Compound & Space group & Functional & Remark & Result \\
\hline
Na2PtVO4 & C2/m & LDA & doubtful & D(E) averaged from about 0.2 eV below to about 0.2 eV above EF 0.395 states/eV per atom \\
TiSi2O6 & C222 & PBEsol & - & longest center-to-vertex distance in the Si coordination polyhedron 1.627 Å \\